Computed values

Compound & Case & Functional & Remark & Defect charge q stable over the whole Al$_{0.25}$Ga$_{0.75}$N bandgap [e] \\
\hline
O-on-N substitution close to the Al$_2$O$_3$/Al$_{0.25}$Ga$_{0.75}$N(0001) heterointerface & d = 3.6 Å into Al$_{0.25}$Ga$_{0.75}$N, interface 1: Ga-polar Al$_{0.25}$Ga$_{0.75}$N(0001)/Al$_2$O$_3$ & HSE06 & one site in one model; shallow levels aren't counted & 1 \\
Mg_Al at an interfacial Al dangling bond with three N back-bonds in Si$_3$N$_4$ on the polar faces of Al$_{0.25}$Ga$_{0.75}$N & 0.7 Å inside Al$_{0.25}$Ga$_{0.75}$N from interface 1, where its (0001) metal face meets Si$_3$N$_4$ & TASK & one site in one model; shallow levels aren't counted & 0.00 \\